DFT results

## In2Sc3Ga2P7 (space group I4mm)
vdW-DF-C09 results
density of states within about 0.4 eV of the Fermi level: 0.350 states/eV per atom

## Sc2Co4SnGe (space group P4/nmm)
r2SCAN+rVV10 results
density of states within about 0.4 eV of the Fermi level: 0.459 states/eV per atom
spin polarisation near the Fermi level: 25.94 %
largest spin moment on one atom: 0.940 μB

## Ni₇PtCoPd₃ (space group Pmm2)
vdW-DF-cx results
density of states within about 0.4 eV of the Fermi level: 1.457 states/eV per atom
spin polarisation near the Fermi level: -64.82 %
largest spin moment on one atom: 1.846 μB

## Zn₁₂TiHfY₂ (space group P6̄m2)
rSCAN results
density of states within about 0.4 eV of the Fermi level: 0.442 states/eV per atom

## Ru₄ZrLu₃ (space group C2/m)
HSEsol results
density of states within about 0.4 eV of the Fermi level: 0.455 states/eV per atom

## InAuSr (space group Pnma), +1.5% biaxial strain in the (001) plane
r2SCAN+SOC results
density of states within about 0.4 eV of the Fermi level: 0.476 states/eV per atom

## V₃C (space group Pnma)
DFT-HSE06 results
density of states within about 0.4 eV of the Fermi level: 0.511 states/eV per atom

## FePd3Pt5 (space group Imm2), no spin
DFT-r2SCAN results
density of states within about 0.4 eV of the Fermi level: 1.657 states/eV per atom
energy relative to the ferromagnetic start: 2460 meV per Fe atom

## Co₄Y₃As₄ (space group Immm)
HSEsol results
density of states within about 0.4 eV of the Fermi level: 0.305 states/eV per atom

## RhIrMn₃S₈ (space group Cm), at 4 GPa
rMS-RPBEl results
density of states within about 0.4 eV of the Fermi level: 0.246 states/eV per atom
spin polarisation near the Fermi level: 24.88 %
largest spin moment on one atom: 4.129 μB

## Pd₁₂Pt₃Fe (space group P4/mmm), on the lattice of FePt3Ni12
DFT-PBEsol results
remark: doubtful
density of states within about 0.4 eV of the Fermi level: 1.111 states/eV per atom
largest spin moment on one atom: 2.800 μB

## Pt₃HfSe₆Te₂ (space group P3m1)
rev-vdW-DF2 results
density of states within about 0.4 eV of the Fermi level: 0.314 states/eV per atom

## Ge₆Si₅C₅ (space group Cm), at 2 GPa
WC results
density of states within about 0.4 eV of the Fermi level: 0.225 states/eV per atom

## Mo₆BaKSe₆ (space group P6̄)
r2SCAN+SOC results
density of states within about 0.4 eV of the Fermi level: 0.273 states/eV per atom

## AgV₆Se₈ (space group R3̄)
DFT-r2SCAN results
density of states within about 0.4 eV of the Fermi level: 0.759 states/eV per atom
shear modulus (Hill average): 21.40 GPa
Young's modulus (Hill average): 58.32 GPa
elastic constant C11: 91.00 GPa
elastic constant C12: 51.34 GPa
elastic constant C13: 48.26 GPa

## NiTaGe (space group Pnma)
DFT-HSE06 results
density of states within about 0.4 eV of the Fermi level: 0.362 states/eV per atom

## Pb3ZrTiRuO9 (space group Amm2)
DFT-HSE06 results
density of states within about 0.4 eV of the Fermi level: 0.060 states/eV per atom
spin polarisation near the Fermi level: -99.98 %
largest spin moment on one atom: 1.243 μB

## CoPtNi3Al5 (space group I4mm)
MGGAC results
density of states within about 0.4 eV of the Fermi level: 0.483 states/eV per atom

## Ta4RuCo7 (space group P2/m), +2.4% biaxial strain in the (001) plane
DFT-PBEsol results
density of states within about 0.4 eV of the Fermi level: 1.433 states/eV per atom
spin polarisation near the Fermi level: -11.58 %
largest spin moment on one atom: 0.516 μB
mean in-plane stress, positive in tension: 9.165 GPa

## Ru₆TiSi₅ (space group Cmmm)
WC results
density of states within about 0.4 eV of the Fermi level: 0.204 states/eV per atom

## Pt₃SnTe₈ (space group P3̄m1)
DFT (LDA) results
density of states within about 0.4 eV of the Fermi level: 0.410 states/eV per atom

## Sc8AsPBi6 (space group Immm), +0.5% biaxial strain in the (100) plane
DFT-r2SCAN results
density of states within about 0.4 eV of the Fermi level: 0.215 states/eV per atom
energy relative to the unstrained cell: 0.449 meV/atom
mean in-plane stress, positive in tension: 0.653 GPa

## CTe₂ (space group Pbcn), at 2 GPa
rVV10 results
density of states within about 0.4 eV of the Fermi level: 0.391 states/eV per atom

## Nb₂Ta₂SiP₇ (space group P1)
LDA+SOC results
density of states within about 0.4 eV of the Fermi level: 0.338 states/eV per atom

## Ni₄Pt₄Mn₃ (space group Immm)
N12 results
remark: not the ground state
density of states within about 0.4 eV of the Fermi level: 1.395 states/eV per atom
spin polarisation near the Fermi level: 12.71 %
largest spin moment on one atom: 3.091 μB

## Ge₃Bi₂Se₃Te₃ (space group R3m)
r2SCAN+rVV10 results
density of states within about 0.4 eV of the Fermi level: 0.146 states/eV per atom

## PbSi7C3Ge5 (space group R3m)
r2SCAN+SOC results
density of states within about 0.4 eV of the Fermi level: 0.086 states/eV per atom

## Pt₁₀NbTi (space group C2/m)
BEEF-vdW results
density of states within about 0.4 eV of the Fermi level: 0.817 states/eV per atom

## In₆AgZnAu₄Y₄Ca₂ (space group Imm2)
HISS results
density of states within about 0.4 eV of the Fermi level: 0.269 states/eV per atom

## Co₂MnHf₃ (space group P3̄m1)
DFT-r2SCAN results
density of states within about 0.4 eV of the Fermi level: 0.489 states/eV per atom
spin polarisation near the Fermi level: 42.00 %
largest spin moment on one atom: 1.274 μB

## ZrHfSc₆Mg₄ (space group I4/mmm), +1% biaxial strain in the (001) plane
HLE17 results
density of states within about 0.4 eV of the Fermi level: 1.268 states/eV per atom

## FeIrZn4 (space group C2/m)
DFT-r2SCAN results
density of states within about 0.4 eV of the Fermi level: 0.317 states/eV per atom
shear modulus (Hill average): 63.23 GPa
Young's modulus (Hill average): 166.9 GPa
highest zone-centre vibration of the computed cell: 250.3 cm⁻¹
largest spin moment on one atom: 2.971 μB
Poisson's ratio (Hill average): 0.320